Computed values

compound & symmetry & case & theory & ionization potential (IP) [eV] \\
\hline
Sr2ZrTe4 & Pbam & (010) surface, ending in Sr over Te, from the bulk band edges & HSE06 & 4.9 \\